According to r2SCAN-D4//ωB97X-D3(BJ), the reaction MoO2Br2(g) + e⁻ → MoOBr2(g) + O⁻(g) (remark: not checked against measurements) has a thermochemical threshold energy at 0 K of 4.89 eV.
According to PBE0-D3(BJ)//ωB97X-D3(BJ), the gas-phase dissociative ionization e⁻ + SnH(NMe2) → SnH⁺ + NMe2 + 2 e⁻ (remark: not checked against measurements) has a thermochemical threshold energy at 0 K of 9.95 eV.
According to ωB97M-V//ωB97X-D3(BJ), the gas-phase dissociative ionization e⁻ + SbH2Ph → SbHPh + H⁺ + 2 e⁻ (remark: not checked against measurements) has a thermochemical threshold energy at 0 K of 16.16 eV.
At the ωB97M-V//ωB97X-D3(BJ) level, the gas-phase dissociative electron attachment e⁻ + BCl2(StBu) → BCl(StBu)⁻ + Cl (remark: not checked against measurements) shows a thermochemical threshold energy at 0 K of 3.89 eV.
At the ωB97M-V//ωB97X-D3(BJ) level, the gas-phase ion-pair formation e⁻ + GeCl(OH)2 → GeCl(OH)⁺ + OH⁻ + e⁻ (remark: not checked against measurements) shows a thermochemical threshold energy at 0 K of 10.30 eV.
According to r2SCAN-D4//ωB97X-D3(BJ), the gas-phase dissociative electron attachment e⁻ + Ti(OiPr)3 → Ti(OiPr)2⁻ + OiPr (remark: not checked against measurements) has a thermochemical threshold energy at 0 K of 4.31 eV.
At the PBE0-D3(BJ)//ωB97X-D3(BJ) level, the gas-phase dissociative electron attachment e⁻ + CHF2CHF2 → CHF2⁻ + CHF2 (parent molecule: 1,1,2,2-tetrafluoroethane) (remark: not checked against measurements) shows a thermochemical threshold energy at 0 K of 3.31 eV.
At the ωB97M-V//ωB97X-D3(BJ) level, the gas-phase dissociative ionization e⁻ + InMe(NH2) → InMe⁺ + NH2 + 2 e⁻ (remark: not checked against measurements) shows a thermochemical threshold energy at 0 K of 9.05 eV.
At the PBE0-D3(BJ)//ωB97X-D3(BJ) level, dissociative electron attachment to gas-phase POCl2 yielding POCl⁻ + Cl (remark: not checked against measurements) shows a thermochemical threshold energy at 0 K of 0.42 eV.
At the ωB97M-V//ωB97X-D3(BJ) level, the gas-phase electron-impact dissociative ionization e + CF3OH → CF3⁺ + OH + 2e (parent molecule: trifluoromethanol) shows a thermochemical threshold energy at 0 K of 13.82 eV.
According to r2SCAN-D4//ωB97X-D3(BJ), the gas-phase ion-pair formation e⁻ + ZnMe(NC4H8) → Zn(NC4H8)⁺ + CH3⁻ + e⁻ (ligand: pyrrolidino) (remark: not checked against measurements) has a thermochemical threshold energy at 0 K of 10.02 eV.
At the ωB97M-V//ωB97X-D3(BJ) level, the gas-phase dissociative electron attachment e⁻ + SiF3(NH2) → SiF2(NH2) + F⁻ (remark: not checked against measurements) shows a thermochemical threshold energy at 0 K of 3.71 eV.
At the CCSD(T)//ωB97X-D3(BJ) level, dissociative electron ionisation of an isolated BeCl molecule (products: Be, Cl⁺, 2 e⁻) (remark: not checked against measurements) shows a thermochemical threshold energy at 0 K of 16.74 eV.
According to PBE0-D3(BJ)//ωB97X-D3(BJ), the reaction RuOBr(g) + e⁻ → RuBr(g) + O⁻(g) (remark: not checked against measurements; a ground state's spin is unsure) has a thermochemical threshold energy at 0 K of 3.16 eV.
At the r2SCAN-D4//ωB97X-D3(BJ) level, the gas-phase dissociative ionization e⁻ + SiF2ClBr → SiFClBr⁺ + F + 2 e⁻ (remark: not checked against measurements) shows a thermochemical threshold energy at 0 K of 14.67 eV.
According to PBE0-D3(BJ)//ωB97X-D3(BJ), the gas-phase dissociative ionization e⁻ + CoH(CO)3 → CoH(CO)2 + CO⁺ + 2 e⁻ (remark: not checked against measurements; the double hybrid and the other functionals disagree) has a thermochemical threshold energy at 0 K of 15.39 eV.
At the B2GP-PLYP-D3(BJ)//ωB97X-D3(BJ) level, the dissociative (e,2e) ionization of gas-phase GeH2(NH2) to NH2⁺ and neutral GeH2 (remark: not checked against measurements) shows a thermochemical threshold energy at 0 K of 13.65 eV.
According to B2GP-PLYP-D3(BJ)//ωB97X-D3(BJ), the gas-phase dissociative ionization e⁻ + RhMeF → RhF + CH3⁺ + 2 e⁻ (remark: not checked against measurements) has a thermochemical threshold energy at 0 K of 11.97 eV.
According to r2SCAN-D4//ωB97X-D3(BJ), the gas-phase ion-pair formation e⁻ + InEt2Cl → InEtCl⁻ + C2H5⁺ + e⁻ (remark: not checked against measurements) has a thermochemical threshold energy at 0 K of 8.45 eV.
At the r2SCAN-D4//ωB97X-D3(BJ) level, the gas-phase dissociative ionization e⁻ + AsH2(NHMe) → AsH2 + NHMe⁺ (rearranged) + 2 e⁻ (remark: not checked against measurements) shows a thermochemical threshold energy at 0 K of 8.47 eV.
According to PBE0-D3(BJ)//ωB97X-D3(BJ), the gas-phase ion-pair formation e⁻ + AlH2(iPr) → AlH(iPr)⁺ + H⁻ + e⁻ (remark: not checked against measurements) has a thermochemical threshold energy at 0 K of 9.27 eV.
At the ωB97M-V//ωB97X-D3(BJ) level, the gas-phase DI channel e⁻ + OsH3 → 2e⁻ + OsH2⁺ + H (remark: not checked against measurements) shows a thermochemical threshold energy at 0 K of 11.30 eV.
At the PBE0-D3(BJ)//ωB97X-D3(BJ) level, dissociative electron ionisation of an isolated BaCl molecule (products: Ba, Cl⁺, 2 e⁻) (remark: not checked against measurements) shows a thermochemical threshold energy at 0 K of 17.74 eV.
According to CCSD(T)//ωB97X-D3(BJ), the gas-phase dissociative ionization e⁻ + BiF5 → BiF4⁺ + F + 2 e⁻ (remark: not checked against measurements) has a thermochemical threshold energy at 0 K of 13.78 eV.
At the PBE0-D3(BJ)//ωB97X-D3(BJ) level, the gas-phase ion-pair formation e⁻ + BaBr → Ba⁺ + Br⁻ + e⁻ (remark: not checked against measurements) shows a thermochemical threshold energy at 0 K of 6.04 eV.
At the PBE0-D3(BJ)//ωB97X-D3(BJ) level, the gas-phase dissociative ionization e⁻ + AlH(vinyl) → AlH + C2H3⁺ + 2 e⁻ (remark: not checked against measurements) shows a thermochemical threshold energy at 0 K of 11.11 eV.
According to CCSD(T)//ωB97X-D3(BJ), the gas-phase dissociative electron attachment e⁻ + AlH2(OSiMe3) → AlH(OSiMe3)⁻ + H (remark: not checked against measurements) has a thermochemical threshold energy at 0 K of 2.31 eV.
According to B2GP-PLYP-D3(BJ)//ωB97X-D3(BJ), the gas-phase dissociative ionization e⁻ + TiHF → TiF⁺ + H + 2 e⁻ (remark: not checked against measurements) has a thermochemical threshold energy at 0 K of 9.64 eV.
At the CCSD(T)//ωB97X-D3(BJ) level, the gas-phase dissociative electron attachment e⁻ + Zr(OiPr) → Zr + OiPr⁻ (remark: not checked against measurements; an atom's spin-orbit lowering may be too small) shows a thermochemical threshold energy at 0 K of 3.24 eV.
At the B2GP-PLYP-D3(BJ)//ωB97X-D3(BJ) level, the gas-phase dissociative electron attachment e⁻ + Si2H3 → SiHSiH + H⁻ (parent molecule: disilenyl radical) (remark: not checked against measurements) shows a thermochemical threshold energy at 0 K of 1.65 eV.
At the PBE0-D3(BJ)//ωB97X-D3(BJ) level, the gas-phase dissociative ionization e⁻ + Ir(CO)(PMe3) → Ir(CO) + PMe3⁺ + 2 e⁻ (remark: not checked against measurements) shows a thermochemical threshold energy at 0 K of 10.00 eV.
According to r2SCAN-D4//ωB97X-D3(BJ), the gas-phase DI channel e⁻ + RhOCl → 2e⁻ + RhCl⁺ + O (remark: not checked against measurements) has a thermochemical threshold energy at 0 K of 13.09 eV.